Calculations on the gas-phase protolysis NbCp(CO)4 + HCl → NbCl(CO)4 + CpH with ωB97X-D3(BJ) yield a reacting Nb-C bond length in reactant 1 of 2.38 angstrom, a MBO of the reacting Nb–C bond in reactant 1 of 1.92, a Nb partial charge in the first reactant (Hirshfeld scheme) of 0.33 e, a H–Cl bond length (reacting bond, second reactant) of 1.28 angstrom and a BO_Mayer(H–Cl) of the reacting bond in reactant 2 of 0.99.

With ωB97X-D3(BJ), we obtain for the gas-phase protolysis Nb(CH3)3Cl2 + HI → Nb(CH3)2Cl2I + CH4 a reacting Nb-C bond length in reactant 1 of 2.13 angstrom, a MBO of the reacting Nb–C bond in reactant 1 of 1.13, a Nb partial charge in the first reactant (Hirshfeld scheme) of 0.79 e, a H–I bond length (reacting bond, second reactant) of 1.61 angstrom and a BO_Mayer(H–I) of the reacting bond in reactant 2 of 0.99.